Simulation summary

compound & space group & case & functional & electron-phonon coupling λ \\
\hline
ScHf2N3 & P-3m1 & - & linear response in PBEsol & 0.52 \\
La4P3Br & Cmmm & - & linear response in r2SCAN & 0.25 \\
Nb2SnC MAX phase & P63/mmc & - & linear response in r2SCAN & 0.47 \\
Ti3Co3Al & Cmcm & - & linear response in r2SCAN & 0.42 \\
Sc6S5 & C2/m & - & linear response in r2SCAN & 0.36 \\
BaSi & Cmcm & - & linear response in r2SCAN & 0.16 \\
Zr2TaC3 & I4/mmm & - & linear response in r2SCAN & 0.52 \\
Ti4Co7Si6 & Im-3m & - & linear response in r2SCAN & 0.32 \\
DyIrGe & Pnma & - & linear response in r2SCAN & 0.38 \\
MnP-type PtGe & Pnma & - & linear response in PBEsol & 0.34 \\
Nb2CuSi2 & P4/mbm & spin-orbit: if heavy & linear response in r2SCAN & 1.12 \\
Nb4AlC2 & Cmcm & - & linear response in r2SCAN & 0.45 \\